We ran RPBE ΔSCF on r²SCAN+rVV10 geometries on a surface Ir atom (bonded to 9 Ir, and to Ti of the adsorbate; 0.1 Å above the adsorbate-free surface's top heavy atom) beside the adsorbed product of the step Ti(NMe2)4 → Ti(NMe2)3* + NMe2* on bare Ir(111) (coverage 0.98 per nm²) (remark: its lab check passed, but had no case like this; the product may have lower forms) and found that its Ir 4f7/2 BE (vs. EF, one-point calibration to experiment) is 60.41 eV and its Ir 4f7/2 CLS relative to the substrate component is -0.40 eV.